{"compound": "Mo₂O₅", "space_group": "Pmmn", "system": "temp. 600 K", "method": "r2SCAN+U+rVV10", "phonon frequency at 50% of cumulative κ_lat (grain size 100 nm) [cm^-1]": 107, "phonon frequency at 90% of cumulative κ_lat (grain size 100 nm) [cm^-1]": 660}
{"compound": "NiSnO₃", "space_group": "R3̄", "system": "temp. 300 K", "method": "r2SCAN+U", "phonon frequency at 50% of cumulative κ_lat (grain size 100 nm) [cm^-1]": 94, "phonon frequency at 90% of cumulative κ_lat (grain size 100 nm) [cm^-1]": 229}